matlockite-type BaFI, (100) surface, 6.9 Å slab by GGA-PBEsol => ⟨dNN⟩ 2.888 Å, slab thickness between the outermost nuclei 4.952 Å, min. internuclear distance 2.533 Å
Sc4BBrCl4 in No. 12 by HSEsol => theoretical VBM–CBM gap 0.00 eV